Computed values

## LaHfPO6 (space group P312, No. 149)
RPA@r²SCAN results
heat of formation: -3.06 eV atom⁻¹

## Ti2MnPt2CuSn2 (space group P-4m2, No. 115)
MACE-MPA-0 (machine-learned potential) results
heat of formation: -0.42 eV atom⁻¹

## Ru2AgNiAl4 (space group P4mm, No. 99)
AM05 results
remark: doubtful: it includes the strain energy of another functional's geometry
heat of formation: -0.53 eV atom⁻¹

## V2MoGe (space group Ama2, No. 40)
GGA-PBEsol results
heat of formation: -0.39 eV atom⁻¹

## scheelite-type CaSeO4
SevenNet-l3i5 (machine-learned potential) results
heat of formation: -1.63 eV atom⁻¹
experiment: CaSeO4 (phase not stated): formation enthalpy -265.25 kcal/mol (298 K)

## Cu3ZnAl2 (space group Immm, No. 71)
LDA results
remark: doubtful: it includes the strain energy of another functional's geometry
heat of formation: -0.17 eV atom⁻¹

## CeNiPb (space group P6_3/mmc, No. 194)
GGA-PBEsol results
heat of formation: -0.30 eV atom⁻¹

## Ge2SnS2Te (space group I4/mmm, No. 139)
LDA results
remark: doubtful: it includes the strain energy of another functional's geometry
heat of formation: -0.26 eV atom⁻¹

## H6MnO3F3 (space group R3m, No. 160)
GGA-PBEsol results
heat of formation: -1.53 eV atom⁻¹

## CuAu2Sn4 (space group R-3m, No. 166)
optPBE-vdW results
remark: doubtful: it includes the strain energy of another functional's geometry
heat of formation: -0.07 eV atom⁻¹

## Hf2CN4 (space group P-3m1)
r²SCAN results
heat of formation: -1.31 eV atom⁻¹

## LaYSi2O7 (space group C2/m, No. 12), ordered C2 structure with 67% unlike-atom pairs
WC results
remark: doubtful: it includes the strain energy of another functional's geometry
heat of formation: -3.26 eV atom⁻¹

## La6SbPO6 (space group Cm)
GGA-PBEsol results
heat of formation: -2.90 eV atom⁻¹

## La2HfSn2 (space group Immm, No. 71)
r²SCAN results
heat of formation: -0.62 eV atom⁻¹

## BAl2P2As (space group P3m1)
WC results
heat of formation: -0.28 eV atom⁻¹

## C7H4F2Se (space group P2_1/m, No. 11)
PBEsol+D3(BJ) results
remark: doubtful: it includes the strain energy of another functional's geometry
heat of formation: -0.06 eV atom⁻¹